First-principles data

Co1 Mo1 Ru1 (No. 38) (+0.5% equibiaxial strain in (001)) was studied in r²SCAN, where its unit-cell edge length a equals 4.245 Å, its cell parameter along the b axis equals 2.683 Å, its unit-cell parameter c equals 13.81 Å, its mass density equals 10.80 g cm⁻³, its average nearest-neighbor distance equals 2.566 Å and its minimum first-shell distance around Mo equals 2.551 Å.
Within sX-LDA, C$_{15}$H$_{26}$O$_{3}$S (No. 1) is found to have a calculated E$_{g}$ (direct) of 5.504 eV.